First-principles data

formula; symmetry; functional; field gradient's asymmetry (Mn)
CaIrMnP₂; I4̄m2; DFT (r2SCAN); 0.19